{"compound": "Zn6AgPt5", "space_group": "Cmmm", "method": "DFT-r2SCAN", "resistivity × MFP, worst axis [×10⁻¹⁶ Ω m²]": 15.6}
{"compound": "ZrU3C4", "space_group": "P2/c", "method": "DFT-r2SCAN", "resistivity × MFP, worst axis [×10⁻¹⁶ Ω m²]": 30.0}
{"compound": "Zn2Ag5Sr5", "space_group": "C2/m", "method": "DFT-r2SCAN", "resistivity × MFP, worst axis [×10⁻¹⁶ Ω m²]": 24.9}
{"compound": "CrMoW", "space_group": "Amm2", "method": "DFT-r2SCAN", "resistivity × MFP, worst axis [×10⁻¹⁶ Ω m²]": 17.6}